Calculated properties

## Ni4TiMg (F-43m, No. 216)
DFT (r2SCAN) results
density ρ: 6.868 g/cm³
mean NN distance: 2.491 Å
lattice parameter a: 6.671 Å
average distance from the Ti site to its 16 nearest neighbors: 2.797 Å

## GaKS2 (C2, No. 5)
DFT (r2SCAN) results
density ρ: 2.342 g/cm³
mean NN distance: 2.497 Å
lattice parameter a: 12.05 Å
lattice parameter b: 6.995 Å
unit-cell parameter c: 5.986 Å
conventional unit cell angle β: 103.6 deg

## CaSiS3 (Pm-3m, No. 221)
DFT (r2SCAN) results
density ρ: 2.813 g/cm³
mean NN distance: 2.488 Å
lattice parameter a: 4.595 Å
average distance from the S site to its 2 nearest neighbors: 2.297 Å

## IrPd6Fe (P4/mmm, No. 123)
DFT-PBEsol results
remark: doubtful
density ρ: 12.93 g/cm³
mean NN distance: 2.705 Å
lattice parameter a: 3.857 Å
unit-cell parameter c: 7.652 Å
average distance from the Ir site to its 12 nearest neighbors: 2.733 Å

## Ir3Co (Pm-3m, No. 221)
DFT-PBEsol results
density ρ: 20.03 g/cm³
mean NN distance: 2.651 Å
lattice parameter a: 3.749 Å
average distance from the Co site to its 12 nearest neighbors: 2.651 Å

## ScSbSeTe2 (R3m, No. 160)
r²SCAN+D3(BJ) results
density ρ: 5.755 g/cm³
mean NN distance: 2.860 Å
lattice parameter a: 4.099 Å
average distance from the Sc site to its 6 nearest neighbors: 2.841 Å

## Ta4AuC2Bi (P-6m2, No. 187)
DFT (r2SCAN) results
density ρ: 15.25 g/cm³
mean NN distance: 2.383 Å
lattice parameter a: 3.301 Å
unit-cell parameter c: 13.31 Å
average distance from the Bi site to its 6 nearest neighbors: 2.982 Å

## RuEuAs (P4/nmm, No. 129)
rVV10 results
density ρ: 8.535 g/cm³
mean NN distance: 2.737 Å
lattice parameter a: 4.241 Å
unit-cell parameter c: 7.096 Å
average distance from the Eu site to its 8 nearest neighbors: 3.164 Å

## Co8V3Ti (P-4m2, No. 115)
DFT (r2SCAN) results
density ρ: 7.772 g/cm³
mean NN distance: 2.450 Å
lattice parameter a: 4.660 Å
unit-cell parameter c: 6.614 Å
average distance from the Co site to its 6 nearest neighbors: 2.333 Å

## Pb3Co2 (P-4c2, No. 116)
DFT-PBEsol results
density ρ: 12.54 g/cm³
mean NN distance: 2.620 Å
lattice parameter a: 6.234 Å
unit-cell parameter c: 10.08 Å
mean first-shell distance ⟨R⟩ for the Pb site: 2.661 Å

## Pd18Re2MgLi3 (I4mm, No. 107)
DFT (r2SCAN) results
density ρ: 11.04 g/cm³
mean NN distance: 2.702 Å
lattice parameter a: 5.482 Å
unit-cell parameter c: 23.34 Å
average distance from the Re site to its 12 nearest neighbors: 2.715 Å

## Mg3VIr4 (R-3m)
DFT (r2SCAN) results
density ρ: 12.92 g/cm³
mean NN distance: 2.595 Å
lattice parameter a: 4.336 Å
average distance from the Ir site to its 14 nearest neighbors: 2.829 Å

## Mg4SSe2Te (I-42m, No. 121)
DFT (r2SCAN) results
density ρ: 3.202 g/cm³
mean NN distance: 2.532 Å
lattice parameter a: 6.008 Å
unit-cell parameter c: 11.92 Å
average distance from the Mg site to its 4 nearest neighbors: 2.599 Å

## CaSiSeO6 (P312, No. 149)
DFT (r2SCAN) results
density ρ: 4.062 g/cm³
mean NN distance: 1.852 Å
lattice parameter a: 4.741 Å
unit-cell parameter c: 5.105 Å
average distance from the Si site to its 6 nearest neighbors: 1.785 Å

## Nb4W2Si3Ge (Cm)
DFT (r2SCAN) results
density ρ: 9.601 g/cm³
mean NN distance: 2.521 Å
lattice parameter a: 13.22 Å
lattice parameter b: 7.094 Å
unit-cell parameter c: 9.348 Å
conventional unit cell angle β: 135.0 deg

## Ti5BSn3 (P63/mcm, No. 193)
DFT (r2SCAN) results
density ρ: 6.533 g/cm³
mean NN distance: 2.547 Å
lattice parameter a: 8.089 Å
unit-cell parameter c: 5.438 Å
mean first-shell distance ⟨R⟩ for the Ti site: 2.655 Å